Simulation summary

formula	symmetry	system	method	remark	result
Fe4NiAl5	P4/mmm	(110) surface, 8.1 Å film	DFT (PBEsol)	-	DOS within ~0.2 eV of E$_F$ 0.829 states/eV per atom; spin polarization around the Fermi energy -48.35 %; maximum atom-resolved spin moment 2.009 μ_B
Zn$_2$Sn$_2$PBiSb$_2$	C2, no. 5	-	DFT (r2SCAN)	-	DOS within ~0.4 eV of E$_F$ 0.037 states/eV per atom
Y$_2$SiSe(11$\bar{2}$0) slab	R$\bar{3}$m, no. 166	12.1 Å thin film	r²SCAN+rVV10	-	workfunction 3.75 eV
ordered Zr$_{0.8}$Ti$_{0.2}$O	C2/m, no. 12	-	DFT (r2SCAN)	doubtful: the average over energy may be far from the value at the Fermi level itself, and can even change the other way	DOS within ~0.4 eV of E$_F$ 0.305 states/eV per atom